{"compound": "ZrSiGe2", "space_group": "P3m1", "method": "PET-OMat-S (machine-learned potential)", "remark": "without LO-TO splitting", "highest Γ-point phonon frequency [cm^-1]": 324}
{"compound": "rhombohedral Li16NbOP8Ta", "space_group": "R3", "system": "ε_biax = +1.5% in the (0001) plane", "method": "HSE06@PBE", "calculated lowest direct bandgap [eV]": 2.601}
{"compound": "monoclinic Hf2N3Ti", "space_group": "C2/m", "system": "Immm ordering", "method": "PBE", "density of states N(E) averaged over approximately EF ± 0.4 eV [states/eV per atom]": 0.382}
{"compound": "monoclinic Co2Fe3Pd5", "space_group": "C2/m", "system": "ε_biax = +1.6% in the (100) plane", "method": "SevenNet-l3i5 (machine-learned potential)", "strain energy [meV/atom]": 6.081, "mean in-plane normal stress in the tension-positive convention [GPa]": 4.343}
{"compound": "tetragonal NbO8Ti2Zr", "space_group": "I-4m2", "method": "PBEsol", "ΔEf [eV atom⁻¹]": -2.97}
{"compound": "half-Heusler BiLuNi", "method": "PBE", "remark": "without LO-TO splitting", "highest Γ-point phonon frequency [cm^-1]": 169}
{"compound": "trigonal Mo2S8TaTi", "space_group": "P3m1", "method": "PBEsol", "calculated electronic band gap [eV]": 0.00}
{"compound": "BaSnHfZrO6", "space_group": "I-4", "method": "r²SCAN", "calculated electronic band gap [eV]": 3.06}
{"compound": "orthorhombic ordered In0.4Ga0.4Al0.2P", "space_group": "C222", "method": "r²SCAN", "hole conductivity effective mass (directional harmonic mean) [m₀]": 0.248, "ΔE relative to the Imm2 configuration [meV/atom]": 0.398}
{"compound": "monoclinic CGe2O6", "space_group": "C2", "system": "[010], [100] shear strain component = +1.5%", "method": "PBEsol", "me* [m₀]": 0.52}
{"compound": "C15 Fe2Y", "system": "ε_biax = -4.5% in the (111) plane", "method": "CHGNet 0.3.0 (machine-learned potential)", "volume [Å^3/atom]": 15.4}
{"compound": "trigonal Al3NiPt", "space_group": "P3m1", "system": "at a pressure of 4 GPa", "method": "TPSS", "volume [Å^3/atom]": 14.5}